Simulation summary

At the ωB97X-D3(BJ) level, the transition state of the gas-phase silylation GeCl4 + Si2Cl6 → GeCl3SiCl3 + SiCl4 (singlet path) shows a breaking Ge–Cl bond length of 2.28 Å, a breaking-bond Ge-Cl MBO of 0.62, a breaking-bond distance r(Si–Si) of 2.93 Å, a Si-Si Mayer bond order (breaking bond) of 0.42, a Ge-Si distance (forming bond) of 3.09 Å and a Mayer bond index for the forming Ge-Si bond of 0.35. At the ωB97X-D3(BJ) level, the gas-phase protolysis GeCl3I + HI → GeCl2I2 + HCl shows a length of the reacting Ge–Cl bond in the first reactant of 2.12 Å, a Mayer bond order (MBO) of the reactive Ge–Cl bond in the first reactant of 1.10, a q(Ge) (Hirshfeld, reactant 1) of 0.36 e, a reacting H-I bond distance in reactant 2 of 1.61 Å and a Mayer bond order of the reacting H-I bond in the second reactant of 0.99.